| compound | system | functional | remark | Fermi contact hyperfine coupling a_iso of ¹⁷O [MHz] | uniaxial hyperfine constant b of the oxygen-17 nucleus (A∥ = a + 2b) [MHz] | CQ(¹⁷O) [MHz] | Voronoi atomic spin population ρ [electrons] |
|---|---|---|---|---|---|---|---|
| monoclinic ZrO2 | La(Zr)-Ta(Zr) associate, charge +1, spin 1/2, about C1 symmetry, nucleus: O with 1 Ta at 2.02 Å, 1 Zr at 2.08 Å, 1 O at 2.09 Å and 1 La at 2.40 Å, 2.09 Å from the atom with the most spin | PBEsol on HSE06 geometries | a lower, rearranged state exists | -38.7 | -57.6 | -5.07 | 0.359 |